DFT results

Hf2V3Rh [R-3m], (0001) plane strained biaxially by -1%; DFT-PBEsol; calculated electronic band gap: 0.0 eV
TiRu4NiAl2 [R-3m]; DFT-PBEsol; volume per atom: 13 A^3/atom
Pb3SeTe2 [I4/mmm]; DFT-HSE06; threshold energy for strong absorption (10 per micrometer): 1.620 eV; R at 589 nm: 58.94 %; n(589 nm): 6.628; imaginary refractive index (589 nm): 2.527; n(193 nm): 1.162; imaginary refractive index (193 nm): 1.173
Ag2ZnGeSe3Te [Ama2]; WC (remark: doubtful: it includes the strain energy of another functional's geometry); relative energy vs. Cm ordering: 34.60 meV/atom
HfOSe [P4/nmm]; DFT-r2SCAN; volume per atom: 15 A^3/atom
AgCd2GaS4 [I-42m]; PET-MAD-S 1.6+D3(BJ) (machine-learned potential); enthalpy of formation: -0.8 eV/atom
SrCuO2 [Cmcm], +2% uniaxial strain along [010]; r²SCAN+rVV10; net spin moment: 0.2 μ_B/atom
Pt3Pd2In [Fddd], (001) plane strained biaxially by -3%; DFT-PBEsol; DOS within ~0.4 eV of EF: 0.827 states/eV per atom; mean biaxial stress (tension positive): -8.034 GPa